DFT results

With PBEsol ΔSCF on r²SCAN+rVV10 geometries, we obtain for an F atom (bonded to Al; one of 3 alike) of intact adsorbed AlF3 on surface-hydroxylated (0001) α-Al2O3 (areal density of bridging OH = 15.3 nm⁻²) (coverage 0.73 per nm²) (remark: not checked against measurements) a F 1s binding energy shift relative to F bonded to Al in gas-phase AlF3 of -3.16 eV.
Calculations on solid C10H32Si6 (SMILES C[SiH]1[Si](C)(C)[Si](C)(C)[SiH](C)[Si](C)(C)[Si]1(C)C) (molecular crystal, space group P21/c, 2 formula units per primitive cell) with r²SCAN-D4//rev-vdW-DF2 (remark: the same calculation in rev-vdW-DF2 missed its lab check on differences between like compounds) yield a sublimation energy excluding zero-point and thermal contributions of 94.9 kJ mol⁻¹, a ΔH_subl at T = 298 K of 90.7 kJ mol⁻¹ and a D4 London dispersion contribution to the sublimation energy (no vibrations) of 69.8 kJ mol⁻¹.
Calculations on an O atom (bonded to 1 In, 1 Ga and 1 Zn; 3.04 Å from the defect) at an O vacancy (charge 0; the missing O was bonded to 1 In, 1 Ga and 1 Zn; nearest metals Ga at 1.7 Å, Zn at 1.8 Å, In at 2.4 Å, Zn at 3.2 Å and In at 3.4 Å) in non-crystalline InGaZnO4 with DFT (r2SCAN) (remark: such values missed their lab check; a learned potential made the glass; the sign means little, as η is near 1) yield an electric quadrupole coupling constant C_Q of the O-17 nucleus of -5.40 MHz and an EFG asymmetry parameter η of 0.91.
With r²SCAN ΔSCF on r²SCAN+rVV10 geometries, we obtain for a C atom (in C2F3O2; bonded to 3 F and C) of the adsorbed product of the step OH* + CF3COOH → O2CCF3* + H2O on hydroxylated m-HfO2(-111) slab with 2.3 singly coordinated and 2.3 bridge-bonded OH groups per nm² of surface (coverage 0.76 per nm²) (remark: its lab check passed, but had no case like this; the product may have lower forms) a C 1s BE (vs. E_vac of the adsorbate-free surface, one-point calibration to experiment) of 297.62 eV.
Calculations on a Si atom (in Cl2HOSi; bonded to O and 2 Cl, and to O of the surface) of the adsorbed product of the step O-SiCl3* + H2O → O-SiCl2(OH)* + HCl (earlier: SiCl4 binds at O-H and loses Cl as HCl) on α-cristobalite SiO2(101) with 4.9 single silanols per nm² (coverage 0.61 per nm²) with HSE06 ΔSCF on r²SCAN+rVV10 geometries (remark: its lab check passed, but had no case like this; the product may have lower forms) yield a Si 2p3/2 BE (vs. E_vac of the adsorbate-free surface, one-point calibration to experiment) of 109.16 eV and a Si 2p3/2 relative binding energy (substrate line set to zero) of 0.47 eV.
With ωB97M-V//ωB97X-D3(BJ), we obtain for gaseous IrCl3 a multiplicity of the electronic ground state of 3.
With rev-vdW-DF2, we obtain for AlFI3 adsorbed on Al/Ir-terminated IrAl(110) (remark: this method missed its lab check; a bond is so stretched that an adsorbate may be little more than its pieces; some starts fell apart, so it may be short-lived) an E_f (vs. Al(s), HF(g), HI(g), H2(g)) of -7.52 eV.
Calculations on a pair of Ti atoms, each substituting for Mo, in molybdenum [Im-3m] (108-site supercell, 5.24 Å apart, on lattice sites 5.23 Å apart, sharing no host neighbours) with RPBE on rescaled r²SCAN geometries (remark: the same calculation in r2SCAN missed its lab check on indium's pairs in Cu and Ag) yield a binding energy (positive for attraction) of -0.019 eV.
With DFT (r2SCAN), we obtain for an O atom (bonded to 2 In and 1 Zn; to 2 In and 2 Zn without the defect; 1.64 Å from the defect) at interstitial H (charge +1; as a hydroxyl; nearest metals Zn at 2.4 Å, In at 2.7 Å, In at 2.9 Å, In at 2.9 Å and In at 2.9 Å) in amorphous In-Ga-Zn oxide (In:Ga:Zn = 5:1:3) (remark: not checked against measurements; a learned potential made the glass; includes a lasting rearrangement of the glass; without the cell's charged background, about 0.2 eV higher per unit of positive charge; with the core hole its sign may differ) an O 1s XPS binding energy shift (initial-state approximation) referenced to the mean of all O sites in the defect-free film of -0.52 eV and an O 1s binding energy shift in the initial-state approximation, relative to the same atom without the defect of -0.39 eV.
Calculations on a Hf atom (bonded to 6 O at 2.04 to 2.22 Å; 2.2 Å from the defect's centre; 1.5 Å into the orthorhombic Hf0.5Zr0.5O2 from the interface) at an O vacancy (charge +2; 0.4 Å into the orthorhombic Hf0.5Zr0.5O2 from the interface) in a stack of Hf0.5Zr0.5O2 (orthorhombic, (100) orientation) on SiO2 (amorphous) with PBEsol ΔSCF on HSE06 geometries (remark: atoms' shifts narrowly missed their lab check; one small model of the interface; the alloy is an ordered stand-in; atoms move off their sites; the frozen core made Hf's shifts 21% too large in test molecules) yield a Hf 4f core-level shift relative to the same atom in the defect-free structure of 0.88 eV, an initial-state Hf 4f binding energy shift relative to the same atom in the defect-free structure of 0.93 eV and a final-state (screening) contribution to the Hf 4f binding energy shift relative to the same atom in the defect-free structure of -0.05 eV.
With optB86b-vdW on r²SCAN geometries, we obtain for gold diffusing by the vacancy mechanism in ruthenium aluminide [Pm-3m] (on Ru's site, paired with a vacancy of Ru, rich limits set by the pure elements or spontaneous vacancies, ignoring other compounds) (remark: the same calculation in r2SCAN missed its lab check; an upper bound; diffusion in real samples may be far faster) an activation energy of diffusion with equilibrium vacancies, Ru-rich of 3.87 eV and an activation energy of diffusion with equilibrium vacancies, Al-rich of 2.61 eV.
With r²SCAN+rVV10, we obtain for wurtzite GaN with In on 33.3% of the cation sites (stress-free, one quasi-random Ga32In16N48 cell) (remark: not checked against measurements) a static relative permittivity εr normal to c at constant strain of 10.70 and a c-axis static dielectric constant, strain-clamped of 11.85.
Calculations on an isolated pair of neutral Cl and La atoms (lowest electronic state found, head-on collision, by centre-of-mass energy) with scalar-relativistic r²SCAN (remark: not checked against measurements; r2SCAN's free La atom has a configuration that isn't the lowest in CCSD(T)) yield a r_min at 1 eV of 1.856 angstrom, a r_min at 3 eV of 1.792 angstrom, a r_min at 10 eV of 1.640 angstrom, a r_min at 30 eV of 1.422 angstrom and a r_min at 100 eV of 1.132 angstrom.
Calculations on polar Pca2₁ HfO2 containing Al on 6.25% of cation sites together with compensating O-site vacancies on 1.56% of O sites ((001) film at 0% biaxial strain, one quasi-random Hf30Al2O63 cell, single domain, axis 1 the long one and 3 along the polarization as counted from fluorite) with DFT (LDA) (remark: not checked against measurements) yield an effective piezoelectric coefficient d33,f of a clamped film along the film normal of -3.08 pm/V.
With HSE06-D3(BJ)//r²SCAN+rVV10, we obtain for the etch step (*Si)2CF2 + F2(g) → (*Si)CF3 + *SiF (F2 breaking the C-Si back bond; once the site has reacted with 1 F2; C in place of the reacting Si atom) on (100) silicon with a 2×1 dimer reconstruction and every dimer atom singly F-terminated (1.18 nm² cell) (remark: not checked against measurements) an E(product) − E(separated reactants) of -5.83 eV and a reaction energy at the most favourable site found (product relative to separated reactants) of -6.34 eV.
With RPBE//rev-vdW-DF2, we obtain for the reaction Ru(chd)(CO)3* → Ru(cyclo[CH2CHCHCHCHCH])(CO)3* + H* on Ru(10-11) (chd: 1,3-cyclohexadiene) a forward activation barrier from the adsorbed reactant of 0.41 eV and a transition-state energy referenced to the vapour-phase reactant of -1.17 eV.